First-principles data

Within r²SCAN, Sr3WO6 in R-3 is found to have a theoretical least direct gap of 3.69 eV and a theoretical band gap with spin-orbit coupling of 3.63 eV.
Within r²SCAN, Li4ZrF8 in Pnma is found to have a mean Bader basin volume (Li) of 2.8 Å³, a mean Bader basin volume (Zr) of 9.2 Å³ and a mean Bader basin volume (F) of 13.4 Å³.
NaTa(AsO4)2 in C2/m was studied in r²SCAN, where its energy above hull equals 36 meV/atom, its cohesive energy equals 5.07 eV/atom, its density equals 4.77 g/cm³ and its formation energy with spin-orbit coupling equals -1.942 eV/atom.
Within r²SCAN, LaPdAgSn2 in I-4m2 is found to have a theoretical band gap with spin-orbit coupling of 0.00 eV.
YMgPdZn in F-43m was studied in r²SCAN, where its colour CIELAB (L*) equals 77, its colour CIELAB (a*) equals 9, its colour CIELAB (b*) equals 34 and its colour CIELAB (C*) equals 35.
Within HSE06, Sr2ZnAsP in P2_1/m is found to have a theoretical band gap of 1.17 eV.
Within r²SCAN+rVV10, SrLaCuTe2Se in Cmcm is found to have a nearest neighbours (Cu–Se) of 2.60 Å, a nearest neighbours (Cu–Te) of 2.63 Å, a nearest neighbours (La–Se) of 2.98 Å and a nearest neighbours (Sr–Se) of 3.16 Å.
Hf5Ru6Ga in Immm was studied in r²SCAN, where its colour CIELAB (L*) equals 75, its colour CIELAB (a*) equals 2, its colour CIELAB (b*) equals 3 and its colour CIELAB (C*) equals 3.